compound; symmetry; functional; result
Na₂AsH; #107; r²SCAN; "11 component of the elastic stiffness tensor in Voigt notation 48.8 GPa; 12 component of the elastic stiffness tensor in Voigt notation 8.0 GPa; 13 component of the elastic stiffness tensor in Voigt notation 9.1 GPa; 33 component of the elastic stiffness tensor in Voigt notation 40.1 GPa; 44 component of the elastic stiffness tensor in Voigt notation 7.2 GPa; 66 component of the elastic stiffness tensor in Voigt notation 11.4 GPa"
NaCrAsO; #51; r²SCAN; "O 2p orbital occupancy per atom 5.0; occupied O 2p band center relative to the Fermi level -4.31 eV"